First-principles data

scalar-relativistic r2SCAN run on isolated neutral N–Tc diatomic system, lowest state found, classical two-body scattering using the repulsive portion of V(R), COM collision energy (remark: not checked against measurements) finished: momentum-transfer cross section (at 100 eV) = 2.38 Å², momentum-transfer cross section (at 300 eV) = 1.50 Å², momentum-transfer cross section (at 1000 eV) = 0.745 Å², momentum-transfer cross section (at 3000 eV) = 0.332 Å²
scalar-relativistic ωB97M-V run on isolated neutral Y–Re diatomic system, lowest state found, classical two-body scattering using the repulsive portion of V(R), COM collision energy (remark: not checked against measurements) finished: momentum-transfer cross section (at 100 eV) = 4.81 Å², momentum-transfer cross section (at 300 eV) = 3.22 Å², momentum-transfer cross section (at 1000 eV) = 1.88 Å², momentum-transfer cross section (at 3000 eV) = 1.04 Å²
scalar-relativistic PBE0 run on isolated neutral P–In diatomic system, lowest state found, classical two-body scattering using the repulsive portion of V(R), COM collision energy (remark: not checked against measurements) finished: momentum-transfer cross section (at 100 eV) = 3.87 Å², momentum-transfer cross section (at 300 eV) = 2.37 Å², momentum-transfer cross section (at 1000 eV) = 1.25 Å², momentum-transfer cross section (at 3000 eV) = 0.600 Å²
scalar-relativistic ωB97M-V run on isolated neutral Kr–Te diatomic system, lowest state found, classical two-body scattering using the repulsive portion of V(R), COM collision energy (remark: not checked against measurements) finished: momentum-transfer cross section (at 100 eV) = 5.47 Å², momentum-transfer cross section (at 300 eV) = 3.35 Å², momentum-transfer cross section (at 1000 eV) = 1.83 Å², momentum-transfer cross section (at 3000 eV) = 0.954 Å²
scalar-relativistic ωB97M-V run on an isolated pair of neutral O and Sr atoms, lowest electronic state found, classical scattering by the repulsive part of the potential, by centre-of-mass energy (remark: not checked against measurements) finished: momentum-transfer cross section (at 100 eV) = 2.62 Å², momentum-transfer cross section (at 300 eV) = 1.60 Å², momentum-transfer cross section (at 1000 eV) = 0.770 Å², momentum-transfer cross section (at 3000 eV) = 0.342 Å²
scalar-relativistic ωB97M-V run on isolated neutral Mo–La diatomic system, lowest state found, classical two-body scattering using the repulsive portion of V(R), COM collision energy (remark: not checked against measurements) finished: momentum-transfer cross section (at 100 eV) = 5.20 Å², momentum-transfer cross section (at 300 eV) = 3.46 Å², momentum-transfer cross section (at 1000 eV) = 1.95 Å², momentum-transfer cross section (at 3000 eV) = 1.06 Å²
scalar-relativistic LDA run on isolated neutral Na–Zr diatomic system, lowest state found, classical two-body scattering using the repulsive portion of V(R), COM collision energy (remark: not checked against measurements) finished: momentum-transfer cross section (at 100 eV) = 3.40 Å², momentum-transfer cross section (at 300 eV) = 1.88 Å², momentum-transfer cross section (at 1000 eV) = 0.941 Å², momentum-transfer cross section (at 3000 eV) = 0.433 Å²
scalar-relativistic MP2 run on isolated neutral I–Tl diatomic system, lowest state found, classical two-body scattering using the repulsive portion of V(R), COM collision energy (remark: not checked against measurements) finished: momentum-transfer cross section (at 100 eV) = 6.11 Å², momentum-transfer cross section (at 300 eV) = 4.03 Å², momentum-transfer cross section (at 1000 eV) = 2.35 Å², momentum-transfer cross section (at 3000 eV) = 1.31 Å²